At the DFT (LDA) level, MnIrRhSn (space group Pmmm) (remark: not the ground state) shows a formation energy of -0.1 eV/atom.
At the r2SCAN+D3(BJ) level, monoclinic NbSO (space group Pm, monoclinic) shows an atomic volume of 17 Å^3/atom.
According to hybrid DFT (HSE06), hexagonal intermetallic AgPdGa (space group P-6m2, hexagonal) (remark: without LO-TO splitting) has an ω_max(Γ) of 209 1/cm.
According to PET-OMat-S (machine-learned potential), La2PtMgN (space group P4/mmm) (remark: without LO-TO splitting) has an ω_max(Γ) of 591 1/cm.
According to DFT (PBEsol), rhombohedral indium aluminum antimonide In₄Al₃Sb₇ (space group R3m, rhombohedral) has a computed smallest valence-to-conduction band gap at the same k-point of 0.236 eV.
At the WC level, hexagonal strontium silicide Sr₃Si₅ (space group P-62m, hexagonal) shows a D(E) averaged from about 0.2 eV below to about 0.2 eV above EF of 0.383 states/eV per atom.
According to r2SCAN+D3(BJ)-ATM, ScNbO4 (space group C2/c) (remark: doubtful) has a hole effective mass (harmonic mean over directions) of 2.541 m₀.
According to DFT (r2SCAN), KTlBa2Br6 (space group R3) has an atomic volume of 43 Å^3/atom.
According to HISS, tetragonal intermetallic Zr₂CuAl₂ (space group P4/mbm, tetragonal) has a D(E) averaged from about 0.2 eV below to about 0.2 eV above EF of 0.347 states/eV per atom.
According to SOGGA, rhombohedral tin zirconium chloride SnZrCl₆ (space group R-3, rhombohedral) (+1.6% uniaxial strain along [0001]) (remark: without LO-TO splitting) has an ω_max(Γ) of 322 1/cm.
According to optB88-vdW, orthorhombic barium lead strontium oxide Ba₂PbSrO₄ (space group Cmmm, orthorhombic) has an atomic volume of 20 Å^3/atom.
According to MACE-MPA-0 (machine-learned potential), monoclinic aluminum orthovanadate (space group C2/m, monoclinic) has a B0 of 138 GPa.